{"compound": "Li₅B₄", "space_group": "P3̄m1", "method": "DFT (r2SCAN)", "theoretical Eg [eV]": 0.00}
{"compound": "orthorhombic potassium niobium oxide", "method": "hybrid DFT (HSE06)", "theoretical Eg [eV]": 3.42}
{"compound": "Bi₂CdYBaLi₅Sb₂(0001) surface", "space_group": "P3m1", "method": "DFT (r2SCAN)", "remark": "may be polar", "surface energy σ [J/m²]": 0.54}
{"compound": "CuScTe2", "space_group": "P3m1", "method": "hybrid DFT (HSE06)", "theoretical Eg [eV]": 0.88}
{"compound": "Hf3ZrC4", "space_group": "Pm-3m", "system": "spin-orbit: if heavy", "method": "the bands' velocities (r²SCAN, with PBEsol's spin-orbit correction)", "Drude plasma energy at the r2SCAN level, with any correction for the spin-orbit interaction [eV]": 3.18}
{"compound": "Ga₂Ba₆N₆HI", "space_group": "Pm", "method": "Meep, on r²SCAN with the gap of HSE06", "extinction ratio of the wire-grid polariser at a wavelength of 193 nm [dB]": 24.5, "wire grid polarizer transmission (193 nm) [%]": 32}
{"compound": "Bi₂Sb(103) surface", "space_group": "I4/mmm", "method": "r²SCAN+rVV10", "surface energy σ [J/m²]": 0.40}
{"compound": "Fe2CoAs2P4", "space_group": "Pbca", "method": "DFT (r2SCAN)", "shear elastic modulus [GPa]": 143, "Young's modulus E [GPa]": 334}